Computed values

* MeCHO adsorbed on Si(100)-(2×1), with one H on each dimer atom, coverage 0.85 per nm², intact: HSE06-D3//r2SCAN+rVV10 (remark: not checked against measurements; at best metastable, as a reacted form is lower in r2SCAN+rVV10) adsorption energy (negative if bound) -0.31 eV
* Mg2Ni3Si [R-3m, No. 166]: RPBE + Boltzmann transport (remark: the same calculation in r2SCAN missed its lab check) phonon-limited resistivity at 373 K (along a) 34.5 μΩ cm, phonon-limited resistivity at 373 K (along c) 9.66 μΩ cm, phonon-limited resistivity at 373 K (averaged over directions) 18.6 μΩ cm
* non-crystalline SiO2 carrying 4.1 OH per nm² of surface, N atom (in C4H13N2Si; bonded to 2 C and Si; accepting an H bond from O) of the adsorbed product of the step O-H* + SiH(NMe2)3 → O-SiH(NMe2)2* + HNMe2, at a coverage of 0.69/nm²: HSE06 ΔSCF on r2SCAN+rVV10 geometries (remark: its lab check passed, but had no case like this; one small patch, and a learned potential made the glass; the surface is metastable, as it has a lower form; the product may have lower forms) core-level N 1s binding energy (from the vacuum level of the adsorbate-free surface, calibrated to one measured line) 404.68 eV
* Al(C2H5)Cl2 adsorbed on the Al-terminated Al3Ta(110) surface: RPBE//rev-vdW-DF2 (remark: the same calculation in rev-vdW-DF2 missed its lab check on binding energies) harmonic free energy of adsorption at 10 Pa (200 °C) 0.30 eV, harmonic free energy of adsorption at 10 Pa (300 °C) 0.57 eV, harmonic free energy of adsorption at 10 Pa (400 °C) 0.85 eV
* gas-phase dissociation Ru(CO)4(NCMe) → Ru(CO)4 + MeCN, NCMe: acetonitrile: ωB97M-V//ωB97X-D3(BJ) (remark: not checked against measurements) bond dissociation energy at 0 K 0.83 eV
* monoclinic (P21/c) Hf0.5Zr0.5O2 with Y on 18.8% of the cation sites and compensating vacancies on 4.69% of the O sites, stress-free, one quasi-random Hf13Zr13Y6O61 cell: r2SCAN+rVV10 mean static permittivity (at fixed strain) 17.6, lowest principal static permittivity (at fixed strain) 15.6, middle principal static permittivity (at fixed strain) 18.1, highest principal static permittivity (at fixed strain) 19.1
* CaSi [Cmcm], Si vacancy: RPBE + dilute-defect thermodynamics (remark: the same calculation in r2SCAN missed its lab check on diffusion in compounds) effective (Arrhenius) formation energy at 300 °C (stoichiometric crystal) 1.23 eV, effective (Arrhenius) formation energy at 300 °C (0.2 at.% excess Ca) 0.00 eV, effective (Arrhenius) formation energy at 300 °C (0.2 at.% excess Si) 2.22 eV
* am-Ga2O3, O atom (neighbours Ga at 1.86 Å (which has 5 O), Ga at 1.90 Å (5 O), Ga at 1.92 Å (5 O)), pristine, quenched model 1, 1 eV broadening, energies calibrated against the measured ZnO peak: r2SCAN with half a core hole (remark: not checked against measurements; a learned potential made the glass) peak cross-section of the O K-edge absorption (1st of 3 peaks) 1.30 Mb, peak cross-section of the O K-edge absorption (2nd of 3 peaks) 1.02 Mb, peak cross-section of the O K-edge absorption (3rd of 3 peaks) 1.01 Mb